{"compound": "TaMo2SnSe3S5", "space_group": "P3m1", "method": "r2SCAN", "mean density of states in a window of roughly ±0.4 eV centred on EF [states/eV per atom]": 0.310}
{"compound": "NbSn3S8", "space_group": "Cmmm", "system": "pressurized to 1.5 GPa", "method": "optB88-vdW", "mean density of states in a window of roughly ±0.4 eV centred on EF [states/eV per atom]": 0.467}
{"compound": "ZnNi2O4", "space_group": "Fd-3m", "method": "PBEsol", "remark": "doubtful: the average over energy may be far from the value at the Fermi level itself, and can even change the other way", "mean density of states in a window of roughly ±0.4 eV centred on EF [states/eV per atom]": 0.537, "electron spin polarization in an energy window around EF [%]": 81.12}
{"compound": "Sn2GeSi", "space_group": "Pm", "system": "+3.6% shear strain between [010] and [100]", "method": "PBE", "mean density of states in a window of roughly ±0.4 eV centred on EF [states/eV per atom]": 0.098, "ΔE vs. the undeformed cell [meV per atom]": 3.691, "τ [GPa]": 1.151}
{"compound": "Bi2Te", "space_group": "P-3m1", "system": "biaxial ε∥ = +1.5%, (0001) plane", "method": "LDA", "remark": "doubtful", "mean density of states in a window of roughly ±0.4 eV centred on EF [states/eV per atom]": 0.541}
{"compound": "NbW2MoS8", "space_group": "Pmm2", "method": "LDA", "mean density of states in a window of roughly ±0.4 eV centred on EF [states/eV per atom]": 0.238}
{"compound": "VMo3Ge4Si4", "space_group": "Imm2", "system": "+2.4% biaxial (001) strain at constant perpendicular cell length", "method": "PBEsol", "mean density of states in a window of roughly ±0.4 eV centred on EF [states/eV per atom]": 0.318}
{"compound": "LiPdGaF6", "space_group": "P-31c", "method": "WC", "mean density of states in a window of roughly ±0.4 eV centred on EF [states/eV per atom]": 0.557}
{"compound": "Ti7TaSiC3", "space_group": "Cm", "system": "+3% [001]/[010] shear strain", "method": "PBEsol", "mean density of states in a window of roughly ±0.4 eV centred on EF [states/eV per atom]": 0.682, "ΔE vs. the undeformed cell [meV per atom]": 0.510, "τ [GPa]": 0.381}
{"compound": "CuZnO2", "space_group": "P3m1", "method": "PBEsol", "mean density of states in a window of roughly ±0.4 eV centred on EF [states/eV per atom]": 0.598, "electron spin polarization in an energy window around EF [%]": -6.57}
{"compound": "Ag2In", "space_group": "Pmm2", "system": "biaxial ε∥ = -1.2%, (100) plane", "method": "PBE+D3", "mean density of states in a window of roughly ±0.4 eV centred on EF [states/eV per atom]": 0.291, "mean biaxial stress (tension positive) [GPa]": -1.505}
{"compound": "W3TaSe4Te4", "space_group": "Pmm2", "method": "PBE+D3(BJ)", "mean density of states in a window of roughly ±0.4 eV centred on EF [states/eV per atom]": 0.259}